RhAl8 in I4/mmm, (110) surface, 11.9 Å film
functional: r²SCAN+SOC
near-Fermi-level density of states (DOS, window half-width ≈ 0.2 eV): 0.488 states/eV per atom

Ti2CuAl4 in R3m, (11-20) surface, 5.6 Å film
functional: HSE06 hybrid DFT
near-Fermi-level density of states (DOS, window half-width ≈ 0.2 eV): 0.525 states/eV per atom